- CaZrV2O8 in I-4m2, Ti substituting for V (site 1 of 2), 1 in 6: r2SCAN substitution energy 1.3 eV
- Ti$_{3}$Sb in I4/mmm, #139, Si-on-Sb substitution, 1 in 9: PBEsol substitution energy -0.4 eV
- TiTaC in R3m, Hf substituting for Ta (site 1 of 2), 1 in 8: r2SCAN substitution energy -0.2 eV
- Pd2Al in Pnma, Sb substituting for Pd (site 2 of 2), 1 in 16: r2SCAN substitution energy 1.5 eV
- TaW3S2Se6 in P3m1, As substituting for S (site 2 of 2), 1 in 6: HSE06+D3(BJ) (remark: doubtful: it includes the strain energy of another functional's geometry) substitution energy 2.2 eV
- Ba$_{4}$SrInAl$_{5}$ in P$\bar{6}$m2, #187, K-on-Ba substitution (14-fold site), 1 in 12: optB88-vdW (remark: doubtful: it includes the strain energy of another functional's geometry) substitution energy 1.0 eV
- In7P4As2Sb in Imm2, Mg substituting for In (site 6 of 7), 1 in 14: PBEsol substitution energy -0.1 eV
- Sb$_{2}$S$_{2}$Se in C2/m, #12, P-on-S substitution (3-fold site), 1 in 12: rev-vdW-DF2 (remark: doubtful: it includes the strain energy of another functional's geometry) substitution energy 1.4 eV